Computed values

LDA predicts that MnIr2Si (Fm-3m) has a net magnetic moment μ of 1.14 μB per atom.
r²SCAN+D3(BJ) predicts that BaVI4 (P2/m) (spins up-up-down) has a net magnetic moment μ of 0.17 μB per atom.
r²SCAN gives the Ti-Co-Ni-Al compound Ti₂Co₃Ni₂Al₃ (#99) (uniaxially strained by +4.5% along [100], zero transverse strain) a net magnetic moment μ of 0.33 μB per atom.
HSE06 gives the cesium potassium manganese selenide CsK₂MnSe₄ (#121) (↑↑↓) a net magnetic moment μ of 0.08 μB per atom.
PBEsol+SOC gives BaSrCeFeO₆ (#216) a net magnetic moment μ of 0.20 μB per atom.
r²SCAN gives the Fe-Pd-Ni compound Fe₃PdNi₁₂ (#123) a net magnetic moment μ of 1.10 μB per atom.
LDA gives Mn3Pb (P4mm) a net magnetic moment μ of 0.00 μB per atom.
LDA gives Ba₂CuFeO₃S (#129) (-2.4% biaxial strain parallel to (100)) a net magnetic moment μ of 0.56 μB per atom.
r²SCAN gives corundum-type vanadium(III) oxide (#167) (+1.12% shear, axes [0001] and [112̄0]) a net magnetic moment μ of 0.80 μB per atom.
PBEsol+U predicts that the indium manganese vanadium fluoride InMnVF₆ (#149) (uniaxially strained by -3.6% along [112̄0], zero transverse strain) has a net magnetic moment μ of 0.78 μB per atom.
WC predicts that the iron indium selenide Fe₂InSe₂ (#139) has a net magnetic moment μ of 1.09 μB per atom.
HSE06 predicts that La2CoPtO6 (P21/c) (spins ferromagnetic) has a net magnetic moment μ of 0.30 μB per atom.
r²SCAN gives the hafnium zirconium vanadium nitride Hf₂ZrVN₄ (#47) (3 GPa) a net magnetic moment μ of 0.27 μB per atom.
LAK predicts that NbVI6 (P-31m) has a net magnetic moment μ of 0.25 μB per atom.
vdW-DF2 predicts that the cesium lithium vanadium iodide Cs₂LiVI₆ (#164) has a net magnetic moment μ of 0.20 μB per atom.
PBEsol gives perovskite-type Mn₄C (remark: doubtful) a net magnetic moment μ of 0.03 μB per atom.